Q: What does r²SCAN give for hexagonal SnAuCu₆ in P6̄m2?
A: The formation energy per atom is 0.00 eV/atom.

Q: What does r²SCAN+D3(BJ) give for triclinic Mo₂Se₃Te in P1̄ (ordering with P1̄ symmetry, 41% of pairs unlike)?
A: The formation energy per atom is -0.56 eV/atom.

Task: estimate the optB88-vdW result for orthorhombic Ru₄Zr₂NbGe₂Si₂ in Immm (remark: doubtful: it includes the strain energy of another functional's geometry).
Answer: formation energy per atom -0.53 eV/atom

Task: estimate the HSE06 result for tetragonal NiLa₃N₃ in P4/mmm.
Answer: formation energy per atom -1.21 eV/atom

Task: estimate the GGA-PBEsol result for WV2C in Cmcm.
Answer: formation energy per atom -0.28 eV/atom

Q: What does SevenNet-l3i5 (machine-learned potential) give for tetragonal Sc₂KRbP₂O in I4mm?
A: The formation energy per atom is -1.50 eV/atom.

Q: What does optB86b-vdW give for BaSr3Hf4O12 in Amm2 (remark: doubtful: it includes the strain energy of another functional's geometry)?
A: The formation energy per atom is -3.66 eV/atom.

Task: estimate the WC result for rhombohedral CdSn₄Se₂Te₃ in R3m (remark: doubtful: it includes the strain energy of another functional's geometry).
Answer: formation energy per atom -0.37 eV/atom

Q: What does LDA give for rhombohedral YLaP₂ in R3̄m (remark: doubtful: it includes the strain energy of another functional's geometry)?
A: The formation energy per atom is -1.60 eV/atom.

Task: estimate the OFR2 result for tetragonal Al₆MoNb in P4/mmm (remark: doubtful: it includes the strain energy of another functional's geometry).
Answer: formation energy per atom -0.36 eV/atom

Task: estimate the HSE06 result for PbGe5Se8 in C2/m (remark: doubtful: it includes the strain energy of another functional's geometry).
Answer: formation energy per atom -0.15 eV/atom

Q: What does GGA-PBEsol give for monoclinic Al₂NiCo in P2₁/m?
A: The formation energy per atom is -0.37 eV/atom.

Task: estimate the MS-B86bl result for orthorhombic CoIr₂Mo in Amm2.
Answer: formation energy per atom -0.26 eV/atom

Q: What does r²SCAN give for Ti3Mo5 in Im-3m?
A: The formation energy per atom is -0.06 eV/atom.

Q: What does LDA give for cubic Cu₄IrTa in F4̄3m?
A: The formation energy per atom is -0.18 eV/atom.

Q: What does OFR2 give for Ge3Sn4 in P-3m1 (remark: doubtful: it includes the strain energy of another functional's geometry)?
A: The formation energy per atom is 0.19 eV/atom.

Task: estimate the HSE06 result for rhombohedral SnMg₇O₈ in R3̄m (remark: doubtful: it includes the strain energy of another functional's geometry).
Answer: formation energy per atom -2.51 eV/atom

Task: estimate the r²SCAN result for KTaO2 in P63/mmc.
Answer: formation energy per atom -2.31 eV/atom

Q: What does LDA give for monoclinic Sr₄SiGe₃ in Cm (remark: doubtful: it includes the strain energy of another functional's geometry)?
A: The formation energy per atom is -0.64 eV/atom.

Q: What does HSE06 give for orthorhombic RbCN in Pmmn?
A: The formation energy per atom is -0.29 eV/atom.
In experiments on RbCN (Fm-3m), the formation enthalpy is -117 kJ/mol (298.15 K).

Task: estimate the r²SCAN result for Fe6In2SnSb in P-6m2.
Answer: formation energy per atom 0.23 eV/atom

Q: What does PET-OMat-S (machine-learned potential) give for rhombohedral Bi₂Au₃KRb₂ in R3̄m?
A: The formation energy per atom is -0.36 eV/atom.

Q: What does PET-OMat-S (machine-learned potential) give for tetragonal HgMgSe₂ in P4̄m2?
A: The formation energy per atom is -0.71 eV/atom.

Task: estimate the r²SCAN+rVV10 result for tetragonal Si₃GeO₈ in I4̄2m (remark: doubtful: it includes the strain energy of another functional's geometry).
Answer: formation energy per atom -2.56 eV/atom